crystal & space group & theory & result \\
\hline
CaAg2Te2 & P-3m1 & vdW-DF3-opt2 & lowest Γ-point phonon frequency excluding acoustic modes (imaginary reported as negative) 46.61 cm⁻¹ \\
Zn3CdSSeTe2 & Cm & PBEsol & B0 56 GPa \\
ZnCd2Al2S6 & P1 & PBEsol & V/N 22.6 Å³ per atom \\
YFe2GeSi & I4mm & PBEsol+DMFT & max. long-lived d moment (PM state) 0.439 Bohr magnetons; max. instantaneous d moment 1.754 Bohr magnetons; quasiparticle mass renormalisation 1.505 \\